HfZrSn2Se8 (space group C2) / GGA-PBE (remark: doubtful: it includes the strain energy of another functional's geometry) / ΔH_mix relative to ZrSnSe4 (I-4) and HfSnSe4 (I-4): 0.045 meV/atom